- YbNiAl intermetallic (P-62m), (10-10) face, film 11.4 angstroms in thickness: HSEsol (remark: doubtful) mean density of states in a window of roughly ±0.2 eV centred on E<sub>F</sub> 0.506 states/eV per atom
- Au5Cu4Ga2 (C2/m), (100) surface, 8.5 Å film: r²SCAN mean density of states in a window of roughly ±0.2 eV centred on E<sub>F</sub> 0.266 states/eV per atom
- CaAuGa intermetallic, slab model of the (100) surface, thickness t ≈ 8 Å (ordered-cell indices), Y substitution at the outermost Ca sites: r²SCAN mean density of states in a window of roughly ±0.2 eV centred on E<sub>F</sub> 0.544 states/eV per atom
- Rh<sub>5</sub>NiAl<sub>4</sub> intermetallic (P4/mmm): HSE06 mean density of states in a window of roughly ±0.2 eV centred on E<sub>F</sub> 0.214 states/eV per atom, spin polarization near E<sub>F</sub> -40.42 %, largest local spin magnetic moment μ<sub>spin</sub> 1.248 μ_B
- CoNiCuAl3 (P4mm), (110) surface, 8.1 Å film: HSE06 mean density of states in a window of roughly ±0.2 eV centred on E<sub>F</sub> 0.302 states/eV per atom, spin polarization near E<sub>F</sub> -8.47 %, largest local spin magnetic moment μ<sub>spin</sub> 1.557 μ_B
- Ag<sub>5</sub>Se (silver selenide) (P-62m), (10-10) face, film 8.7 angstroms in thickness: LDA (remark: doubtful) mean density of states in a window of roughly ±0.2 eV centred on E<sub>F</sub> 0.234 states/eV per atom
- TaIr intermetallic, slab model of the (101) surface, around 11 Å thick, {210} surface in the parent cubic setting, substitutional Pd on the outermost Ir sites: r²SCAN mean density of states in a window of roughly ±0.2 eV centred on E<sub>F</sub> 0.779 states/eV per atom
- Mg<sub>2</sub>Pd<sub>3</sub>As<sub>2</sub> (magnesium palladium arsenide) (C2/m): LDA mean density of states in a window of roughly ±0.2 eV centred on E<sub>F</sub> 0.382 states/eV per atom